Simulation summary

## gaseous Mo(CO)4(NH3), name: amminetetracarbonylmolybdenum
ωB97M-V//ωB97X-D3(BJ) results
change in the cation's energy on relaxing from the neutral's geometry: -0.34 eV
change in the anion's energy on relaxing from the neutral's geometry: -0.12 eV

## gaseous NiClBr, name: bromochloronickel
ωB97M-V//ωB97X-D3(BJ) results
remark: a ground state's spin is unsure
change in the cation's energy on relaxing from the neutral's geometry: -0.08 eV

## gaseous Ga(NEt2)3, name: tris(diethylamido)gallium
ωB97M-V//ωB97X-D3(BJ) results
change in the cation's energy on relaxing from the neutral's geometry: -0.50 eV

## gaseous Mo(O)Et, name: ethyloxomolybdenum
ωB97M-V//ωB97X-D3(BJ) results
remark: a ground state's spin is unsure
change in the cation's energy on relaxing from the neutral's geometry (the cation is rearranged): -0.22 eV
change in the anion's energy on relaxing from the neutral's geometry: -0.32 eV

## gaseous IrClBr2, name: dibromochloroiridium
ωB97M-V//ωB97X-D3(BJ) results
remark: a ground state's spin is unsure
change in the cation's energy on relaxing from the neutral's geometry: -0.10 eV
change in the anion's energy on relaxing from the neutral's geometry: -0.29 eV

## gaseous ZrCp2Cl, name: chlorobis(cyclopentadienyl)zirconium
ωB97M-V//ωB97X-D3(BJ) results
change in the cation's energy on relaxing from the neutral's geometry: -0.03 eV

## gaseous CHClI, name: chloroiodomethyl radical
ωB97M-V//ωB97X-D3(BJ) results
change in the cation's energy on relaxing from the neutral's geometry: -0.20 eV
change in the anion's energy on relaxing from the neutral's geometry: -0.97 eV

## gaseous Ph, name: phenyl radical
ωB97M-V//ωB97X-D3(BJ) results
change in the cation's energy on relaxing from the neutral's geometry: -0.87 eV
change in the anion's energy on relaxing from the neutral's geometry: -0.39 eV

## gaseous Ru(cod)(CO)3, name: tricarbonyl(1,5-cyclooctadiene)ruthenium
ωB97M-V//ωB97X-D3(BJ) results
change in the cation's energy on relaxing from the neutral's geometry: -0.93 eV

## gaseous Fe(PF3), name: (trifluorophosphine)iron
ωB97M-V//ωB97X-D3(BJ) results
remark: a ground state's spin is unsure
change in the cation's energy on relaxing from the neutral's geometry: -0.15 eV
change in the anion's energy on relaxing from the neutral's geometry: -0.13 eV

## gaseous SiClI2, name: chlorodiiodosilyl radical
ωB97M-V//ωB97X-D3(BJ) results
change in the cation's energy on relaxing from the neutral's geometry: -0.99 eV
change in the anion's energy on relaxing from the neutral's geometry: -0.95 eV

## gaseous NiH(dmap), name: (1-dimethylamino-2-propoxo)hydridonickel
ωB97M-V//ωB97X-D3(BJ) results
remark: spin-contaminated
change in the cation's energy on relaxing from the neutral's geometry: -0.59 eV

## gaseous ReBr5, name: rhenium pentabromide
ωB97M-V//ωB97X-D3(BJ) results
change in the cation's energy on relaxing from the neutral's geometry: -0.20 eV
change in the anion's energy on relaxing from the neutral's geometry: -0.68 eV

## gaseous Hf(OEt), name: ethoxohafnium
ωB97M-V//ωB97X-D3(BJ) results
remark: spin-contaminated
change in the cation's energy on relaxing from the neutral's geometry: -0.19 eV

## gaseous ZrBr3, name: zirconium tribromide
ωB97M-V//ωB97X-D3(BJ) results
change in the cation's energy on relaxing from the neutral's geometry: -0.19 eV

## gaseous SnH2(AsH3), name: (arsine)dihydridotin
ωB97M-V//ωB97X-D3(BJ) results
change in the cation's energy on relaxing from the neutral's geometry: -0.57 eV

## gaseous Ge(GeH3)Cl3, name: trichloro(germyl)germane
ωB97M-V//ωB97X-D3(BJ) results
change in the cation's energy on relaxing from the neutral's geometry: -0.74 eV
change in the anion's energy on relaxing from the neutral's geometry: -1.27 eV

## gaseous WCl5(NCO), name: pentachloro(isocyanato)tungsten
ωB97M-V//ωB97X-D3(BJ) results
change in the cation's energy on relaxing from the neutral's geometry: -1.16 eV
change in the anion's energy on relaxing from the neutral's geometry: -0.23 eV

## gaseous ZnEtCl, name: chloro(ethyl)zinc
ωB97M-V//ωB97X-D3(BJ) results
change in the cation's energy on relaxing from the neutral's geometry: -0.61 eV

## gaseous CdMe2, name: dimethylcadmium
ωB97M-V//ωB97X-D3(BJ) results
change in the cation's energy on relaxing from the neutral's geometry: -0.43 eV

## gaseous B(OiPr)3, name: triisopropoxyborane
ωB97M-V//ωB97X-D3(BJ) results
change in the cation's energy on relaxing from the neutral's geometry (the cation is rearranged): -1.08 eV

## gaseous MnCp(NH2), name: amido(cyclopentadienyl)manganese
ωB97M-V//ωB97X-D3(BJ) results
change in the cation's energy on relaxing from the neutral's geometry: -0.22 eV
change in the anion's energy on relaxing from the neutral's geometry: -0.14 eV

## gaseous Lu(OH), name: hydroxolutetium
ωB97M-V//ωB97X-D3(BJ) results
change in the cation's energy on relaxing from the neutral's geometry: -0.05 eV

## gaseous GeBr2I, name: dibromoiodogermyl radical
ωB97M-V//ωB97X-D3(BJ) results
change in the cation's energy on relaxing from the neutral's geometry: -0.94 eV
change in the anion's energy on relaxing from the neutral's geometry: -0.82 eV

## gaseous PF2Cl, name: chlorodifluorophosphine
ωB97M-V//ωB97X-D3(BJ) results
change in the cation's energy on relaxing from the neutral's geometry: -0.69 eV

## gaseous TeH(iPr), name: hydrido(isopropyl)tellurium
ωB97M-V//ωB97X-D3(BJ) results
change in the cation's energy on relaxing from the neutral's geometry: -0.04 eV

## gaseous AsOF2, name: difluorooxoarsenic
ωB97M-V//ωB97X-D3(BJ) results
remark: spin-contaminated
change in the cation's energy on relaxing from the neutral's geometry: -1.07 eV

## gaseous HSO2, name: hydridodioxosulfur
ωB97M-V//ωB97X-D3(BJ) results
change in the cation's energy on relaxing from the neutral's geometry (the cation is rearranged): -2.91 eV
change in the anion's energy on relaxing from the neutral's geometry: -0.54 eV

## gaseous RhH(PF3), name: hydrido(trifluorophosphine)rhodium
ωB97M-V//ωB97X-D3(BJ) results
change in the cation's energy on relaxing from the neutral's geometry: -0.34 eV
change in the anion's energy on relaxing from the neutral's geometry: -0.80 eV

## gaseous IrCl(CO)3, name: tricarbonylchloroiridium
ωB97M-V//ωB97X-D3(BJ) results
change in the cation's energy on relaxing from the neutral's geometry: -0.28 eV
change in the anion's energy on relaxing from the neutral's geometry: -0.17 eV

## gaseous NH3, name: ammonia
ωB97M-V//ωB97X-D3(BJ) results
change in the cation's energy on relaxing from the neutral's geometry: -0.71 eV

## gaseous Sn(vinyl)3, name: trivinyltin
ωB97M-V//ωB97X-D3(BJ) results
change in the cation's energy on relaxing from the neutral's geometry: -1.02 eV
change in the anion's energy on relaxing from the neutral's geometry: -0.63 eV